At the r2SCAN level, a Zn atom (bonded to 4 O; 2.96 Å from the defect) at an O vacancy holding one H (charge -1; as H on metal; the missing O was bonded to 4 Zn; nearest metals Zn at 1.6 Å, Zn at 1.7 Å, Zn at 1.7 Å, Zn at 2.2 Å and Zn at 3.5 Å) in amorphous Ga-Zn-O with Ga:Zn = 1:5 (remark: not checked against measurements; a learned potential made the glass; metals trap two of the electrons, and in HSE06 such forms are almost never as stable as charge +1; without the cell's charged background, about 0.2 eV higher per unit of positive charge; with the core hole its sign may differ) shows an initial-state ΔBE(Zn 1s) vs. the Zn mean in the defect-free film of -0.09 eV and an initial-state zinc 1s core-electron binding energy minus that of the same atom without the defect of 0.00 eV.

At the r2SCAN level, a Zn atom (bonded to 4 O; 3.59 Å from the defect) at an O vacancy holding one H (charge -1; as H on metal; the missing O was bonded to 3 Ga; nearest metals Ga at 1.5 Å, Ga at 1.9 Å, Ga at 2.0 Å, Zn at 2.5 Å and Zn at 3.4 Å) in amorphous Ga-Zn oxide (Ga:Zn = 1:2) (remark: not checked against measurements; a learned potential made the glass; it may ionize in a larger cell; metals trap two of the electrons, and in HSE06 such forms are almost never as stable as charge +1; without the cell's charged background, about 0.2 eV higher per unit of positive charge; with the core hole its sign may differ) shows an initial-state ΔBE(Zn 1s) vs. the Zn mean in the defect-free film of -0.06 eV and an initial-state zinc 1s core-electron binding energy minus that of the same atom without the defect of -0.38 eV.

At the r2SCAN level, a Zn atom (bonded to 4 O; 3.50 Å from the defect) at interstitial H (charge -1; as H on metal; nearest metals Ga at 1.7 Å, Zn at 1.7 Å, Zn at 2.7 Å, Ga at 3.3 Å and Ga at 3.3 Å) in InGaZnO4 in the amorphous phase (remark: not checked against measurements; a learned potential made the glass; usually not the lowest form at this charge; includes a lasting rearrangement of the glass; without the cell's charged background, about 0.2 eV higher per unit of positive charge; with the core hole its sign may differ) shows an initial-state ΔBE(Zn 1s) vs. the Zn mean in the defect-free film of 0.18 eV and an initial-state zinc 1s core-electron binding energy minus that of the same atom without the defect of -0.33 eV.

According to r2SCAN, a Zn atom (bonded to 5 O; to 4 O without the defect; 2.71 Å from the defect) at interstitial H (charge -1; as a hydroxyl; nearest metals Zn at 2.4 Å, Zn at 2.5 Å, Zn at 2.7 Å, Zn at 2.8 Å and In at 2.8 Å) in amorphous In-Zn-O with In:Zn = 1:5 (remark: not checked against measurements; a learned potential made the glass; it may ionize in a larger cell; metals trap two of the electrons, and in HSE06 such forms are almost never as stable as charge +1; includes a lasting rearrangement of the glass; without the cell's charged background, about 0.2 eV higher per unit of positive charge; with the core hole its sign may differ) has an initial-state ΔBE(Zn 1s) vs. the Zn mean in the defect-free film of 0.09 eV and an initial-state zinc 1s core-electron binding energy minus that of the same atom without the defect of -0.16 eV.

According to r2SCAN, a Zn atom (bonded to 4 O; 3.93 Å from the defect) at interstitial H (charge +1; as a hydroxyl; nearest metals Ga at 2.3 Å, Zn at 2.6 Å, Zn at 2.6 Å, Ga at 3.0 Å and Zn at 3.3 Å) in amorphous Ga-Zn-O with Ga:Zn = 2:1 (remark: not checked against measurements; a learned potential made the glass; without the cell's charged background, about 0.2 eV higher per unit of positive charge; with the core hole its sign may differ) has an initial-state ΔBE(Zn 1s) vs. the Zn mean in the defect-free film of -0.17 eV and an initial-state zinc 1s core-electron binding energy minus that of the same atom without the defect of 0.00 eV.

According to r2SCAN, a Zn atom (neighbours O at 1.91, 1.96 and 2.07 Å; H at 1.60 Å; nearest metal Zn at 2.82 Å; 1.6 Å from the defect) at an O vacancy with one H 2.3 Å away (charge -1; as H on metal; the missing O was bonded to 1 In and 3 Zn; the metals nearest to the vacant site are In at 1.5 Å, Zn at 1.7 Å, Zn at 1.9 Å, Zn at 2.4 Å and Zn at 3.4 Å) in amorphous In-Zn-O with In:Zn = 1:1 (remark: not checked against measurements; a learned potential made the glass; it may ionize in a larger cell; metals trap two of the electrons, and in HSE06 such forms are almost never as stable as charge +1; without the cell's charged background, about 0.2 eV higher per unit of positive charge; with the core hole its sign may differ) has an initial-state ΔBE(Zn 1s) vs. the Zn mean in the defect-free film of 0.41 eV and an initial-state zinc 1s core-electron binding energy minus that of the same atom without the defect of 0.35 eV.

According to r2SCAN, a Zn atom (bonded to 4 O; 2.37 Å from the defect) at interstitial H (charge -1; as a hydroxyl; nearest metals Zn at 2.4 Å, Zn at 2.4 Å, In at 2.6 Å, In at 2.7 Å and Zn at 2.7 Å) in amorphous In-Zn-O with In:Zn = 1:2 (remark: not checked against measurements; a learned potential made the glass; it may ionize in a larger cell; metals trap two of the electrons, and in HSE06 such forms are almost never as stable as charge +1; includes a lasting rearrangement of the glass; without the cell's charged background, about 0.2 eV higher per unit of positive charge; with the core hole its sign may differ) has an initial-state ΔBE(Zn 1s) vs. the Zn mean in the defect-free film of 0.13 eV and an initial-state zinc 1s core-electron binding energy minus that of the same atom without the defect of -0.01 eV.

According to r2SCAN, a Zn atom (bonded to 4 O; 3.96 Å from the defect) at an O vacancy holding two H (charge +2; as one H on metal and a hydroxyl; the missing O was bonded to 3 Ga; nearest metals Ga at 1.6 Å, Ga at 2.6 Å, Ga at 3.0 Å, Ga at 3.3 Å and Ga at 3.3 Å) in amorphous Ga-Zn-O with Ga:Zn = 5:1 (remark: not checked against measurements; a learned potential made the glass; without the cell's charged background, about 0.2 eV higher per unit of positive charge; with the core hole its sign may differ) has an initial-state ΔBE(Zn 1s) vs. the Zn mean in the defect-free film of 0.40 eV and an initial-state zinc 1s core-electron binding energy minus that of the same atom without the defect of -0.08 eV.